When GeP4SnZn2 (I-4, tetragonal) is calculated with HSE06+D3, the formation energy is -0.24 eV/atom.
We ran HSE06 on CeHf7O16 (P1, triclinic) and found that its formation energy is -3.57 eV/atom.